Calculated properties

r²SCAN+rVV10 run on a-SiO2 surface at a coverage of 4.1 OH/nm², band of the bend of OH bonded to Hf and Si (one mode per cell) at the reacting site before the step O-H* + O-HfI3* → (O)2HfI2* + HI (earlier: HfI4 binds at O-H and loses I as HI), cell area 1.5 nm² (remark: not checked against measurements; one small patch, and a learned potential made the glass) finished: out-of-plane IR intensity per cell = 43 km/mol
PBEsol run on Si(001)-2×1 surface without adsorbates, band of the O-H stretch of OH bonded to Ge (one mode per cell) at the reacting site after the step H2O(g) → OH* + H* (at neighbouring atoms of two dimers in one row (bare Ge and bare Ge)), cell area 2.4 nm² (remark: not checked against measurements; the product may have lower forms; rough, from few k-points) finished: per-cell infrared absorption intensity summed over x and y in the surface plane = 180 km/mol